Calculated properties

Nb2Se3 (P21/m) by r2SCAN+rVV10 → shear modulus 48 GPa, Young's modulus 120 GPa
Fe3AlSi2 (P4/mmm, no. 123) by r²SCAN → shear modulus 154 GPa, Young's modulus 383 GPa